DFT results

F_i in a supercell of amorphous HfO2 between TiN(001) electrode slabs, 1.7 Å from the outermost electrode layer at interface 1, areal density 8.6×10¹³ cm⁻² by DFT (r2SCAN) (remark: one site in one model) => electron transfer to the electrode from the defect (QTAIM/Bader), number of electrons -0.46, shortest bond length of the F atom, to Ti 2.03 angstrom, fluorine Bader charge -0.79 e